1. amorphous SiO2 with 4.1 OH per nm², reaction O-H* + SiH3(NMe2) → O-SiH3* + HNMe2 (first ligand exchange), 1.45 nm² cell: ωB97M-V//r2SCAN+rVV10 (remark: r2SCAN+rVV10 missed its lab check on barriers; a lower path may exist; one patch of a glass that a learned potential made) activation energy from the adsorbed state 0.16 eV, transition-state energy relative to the separated reactants -0.63 eV, activation energy of the reverse reaction starting from the adsorbed products 0.63 eV, overall barrier height, largest energy difference between any state and a later, higher one, counting desorption 0.66 eV
2. Si0.5Ge0.5(100)(2×1) with two H per dimer (one on each atom), etch step (*Ge)(*GeH)(*Si)SiF + HF(g) + H2O(g) → (*Ge)(*GeH)SiF2 + *SiH + H2O(g) (HF breaking the Si-Si back bond, with H2O as the proton's relay), Si site, nearest neighbors before the step: F 1.61 Å, Si 2.36 Å, Ge 2.40 Å, Ge 2.46 Å, bond broken: 2.36 Å, cell area: 1.22 nm²: RPBE//r2SCAN+rVV10 (remark: r2SCAN+rVV10 missed its lab check on barriers; one random arrangement of the alloy) activation energy from the adsorbed state 1.51 eV, transition-state energy relative to the separated reactants 1.18 eV, reverse barrier height measured from the adsorbed product state 1.56 eV
3. Si(100) 2×1 with both atoms of every dimer bearing one F, etch step (*Si)SiF3 + HF(g) → *SiH + SiF4(g) (HF breaking the last Si-Si back bond; once the site has reacted with 2 F2; Ge in place of one of the site's Si neighbours), surface area of 1.18 nm² per cell: RPBE//r2SCAN+rVV10 (remark: r2SCAN+rVV10 missed its lab check on barriers) activation energy from the adsorbed state 1.34 eV, transition-state energy relative to the separated reactants 1.55 eV, E_a,rev (from the adsorbed products) 3.31 eV, maximum energy climb along the path through desorption, from any state to a later one 1.55 eV